Calculated properties

| Formula | System | Method | Remark | Energy change on moving the solute from a substitutional site in bulk NiAl to the segregation site [eV] |
|---|---|---|---|---|
| Mo at an Al site of the [1-10] Σ9 (221) symmetric tilt grain boundary in NiAl with the CsCl structure | solute on the Al site 2.7 Å away from the interface plane, boundary area of 0.74 nm² per solute atom | DFT-r2SCAN | not checked against measurements | -0.69 |